First-principles data

Within optB88-vdW, ordered In0.25Al0.75As (space group R3m, rhombohedral) is found to have a hole conductivity effective mass (directional harmonic mean) of 0.182 m_e.
ferroelectric LiNbO3 (space group R3c) (-2% uniaxial strain along [1-100]) was studied in r2SCAN+D3(BJ), where its hole conductivity effective mass (directional harmonic mean) equals 1.891 m_e.
I2LiTl (space group P4/mmm, tetragonal) was studied in RPBE, where its hole conductivity effective mass (directional harmonic mean) equals 0.641 m_e.
Ba2HfO6Zr (space group P4/mmm, tetragonal) was studied in GGA-PBE (remark: doubtful), where its hole conductivity effective mass (directional harmonic mean) equals 1.288 m_e.
AlO4V (space group I41/a, tetragonal) was studied in r²SCAN, where its hole conductivity effective mass (directional harmonic mean) equals 1.540 m_e.
AlCuO8W2 (space group P2, monoclinic) was studied in LAK (remark: doubtful), where its hole conductivity effective mass (directional harmonic mean) equals 1.918 m_e.
H2O3Si2 (space group R-3, rhombohedral) ([0001] axis strained uniaxially by +1.2%) was studied in r2SCAN+D3(BJ) (remark: doubtful), where its hole conductivity effective mass (directional harmonic mean) equals 6.005 m_e.
Within GGA-PBEsol, O10Sn3Ti2 (space group P42/mnm, tetragonal) is found to have a hole conductivity effective mass (directional harmonic mean) of 1.617 m_e.
Al2Ga2InN5 (space group R3m, rhombohedral) ((11-20) in-plane biaxial strain of -2.4%) was studied in GGA-PBEsol, where its hole conductivity effective mass (directional harmonic mean) equals 0.663 m_e, its E_strained − E_unstrained equals 16.72 meV per atom and its half-trace of the in-plane stress tensor (compression negative) equals -9.430 GPa.
Within RPBE, O2Si (space group I4/mcm, tetragonal) is found to have a hole conductivity effective mass (directional harmonic mean) of 2.763 m_e.
AlBN2 (space group R3m, rhombohedral) was studied in GGA-PBEsol (remark: doubtful), where its hole conductivity effective mass (directional harmonic mean) equals 0.697 m_e.
AgCrS2 (space group R3m, rhombohedral) ([1-100] axis strained uniaxially by -1.5%) was studied in GGA-PBEsol (remark: doubtful), where its hole conductivity effective mass (directional harmonic mean) equals 0.951 m_e.
PbHgSeTe (space group P3m1) was studied in PBE+D3(BJ), where its hole conductivity effective mass (directional harmonic mean) equals 0.559 m_e.
Within r2SCAN+rVV10, BaSr2Ti3O9 (space group P4/mmm) (remark: doubtful) is found to have a hole conductivity effective mass (directional harmonic mean) of 1.182 m_e.
Within GGA-PBEsol, As2Ga5P2Sb (space group Imm2, orthorhombic) is found to have a hole conductivity effective mass (directional harmonic mean) of 0.101 m_e, a G_Hill of 42.93 GPa, an E_VRH of 107.0 GPa, a polycrystalline Poisson's ratio ν (Hill average) of 0.247 and an empirical-model Hv of 6.482 GPa.
27R-CSi (space group R3m, rhombohedral) ((0001) in-plane biaxial strain of -2.4%) was studied in GFN1-xTB (tight binding), where its hole conductivity effective mass (directional harmonic mean) equals 1.098 m_e. Experimentally, unstrained CSi (phase not stated) has a hole mass of 1 m_e.
Cs2HgSe2 (space group Pbam) was studied in GGA-PBEsol (remark: doubtful), where its hole conductivity effective mass (directional harmonic mean) equals 2.822 m_e.
InGa3Al2N6 (space group Cm) (+2% biaxial strain in the (001) plane) was studied in mBJ (remark: doubtful), where its hole conductivity effective mass (directional harmonic mean) equals 0.833 m_e.
Within PBE+D3(BJ), rock-salt HNa (under uniaxial strain of +2.4% in the [001] direction, other dimensions fixed) (remark: doubtful) is found to have a hole conductivity effective mass (directional harmonic mean) of 1.482 m_e.
Within LDA, Al2InN4Sc (space group P3m1, trigonal) ((11-20) in-plane biaxial strain of -2.25%) is found to have a hole conductivity effective mass (directional harmonic mean) of 0.742 m_e.
F4LiSc (space group R-3m, rhombohedral) (under +1.5% shear between [0001] and [1-100]) was studied in LAK (remark: doubtful), where its hole conductivity effective mass (directional harmonic mean) equals 2.585 m_e.
LaNb2O8Sc (space group I-4, tetragonal) was studied in AM05, where its hole conductivity effective mass (directional harmonic mean) equals 1.721 m_e.
Hf2PtS2Se4 (space group P3m1, trigonal) was studied in LDA (remark: doubtful: the gap is so narrow that the bands may be inverted), where its hole conductivity effective mass (directional harmonic mean) equals 0.257 m_e.
Mg2NbO6Y (space group Cc, monoclinic) was studied in PBE+U (remark: doubtful), where its hole conductivity effective mass (directional harmonic mean) equals 4.084 m_e.
CTi3O8 (space group R3m) was studied in GGA-PBEsol, where its hole conductivity effective mass (directional harmonic mean) equals 1.748 m_e.
Within LDA, Ge2SbScTe5 (space group P3m1, trigonal) (remark: doubtful: the gap is so narrow that the bands may be inverted) is found to have a hole conductivity effective mass (directional harmonic mean) of 0.088 m_e.
Within GGA-PBEsol, MoO9W2 (space group Cmmm, orthorhombic) ((001) in-plane biaxial strain of +3.6%) (remark: doubtful: the gap is so narrow that the bands may be inverted) is found to have a hole conductivity effective mass (directional harmonic mean) of 1.934 m_e.
BaAl2HfO6 (space group P4/mmm) was studied in r²SCAN, where its hole conductivity effective mass (directional harmonic mean) equals 1.991 m_e.
Within r²SCAN, SeTe5Zn6 (space group P3m1, trigonal) ([1-100] axis strained uniaxially by -1%) is found to have a hole conductivity effective mass (directional harmonic mean) of 0.288 m_e.
Mg2S3SeZn2 (space group Amm2, orthorhombic) was studied in GGA-PBE, where its hole conductivity effective mass (directional harmonic mean) equals 0.503 m_e.
alpha-AlF3 (space group R-3c, rhombohedral) (external pressure of 2 GPa) was studied in GGA-PBE (remark: doubtful), where its hole conductivity effective mass (directional harmonic mean) equals 5.263 m_e.
Si5Sn (space group Imm2, orthorhombic) (external pressure of 1.5 GPa) was studied in GGA-PBE (remark: doubtful: the gap is so narrow that the bands may be inverted), where its hole conductivity effective mass (directional harmonic mean) equals 0.197 m_e.